DFT results

amorphous InGaZnO₄, Ga atom (neighbours O at 1.80, 1.86 and 1.98 Å; H at 1.55 Å; nearest metal Zn at 2.77 Å; 1.55 Å from the defect) at an O vacancy holding one H (charge -1; as H on metal; the missing O was bonded to 2 Ga and 1 Zn; nearest metals Ga at 1.6 Å, Zn at 1.6 Å, Ga at 1.9 Å, Zn at 3.6 Å and Ga at 3.8 Å); HSE06 ΔSCF on r²SCAN geometries (remark: not checked against measurements; a learned potential made the glass; metals trap two of the electrons, and in HSE06 such forms are almost never as stable as charge +1; includes a lasting rearrangement of the glass; without the cell's charged background, about 0.2 eV higher per unit of positive charge); Ga 2p core-level shift (CLS) from the mean Ga binding energy in the pristine film: -0.31 eV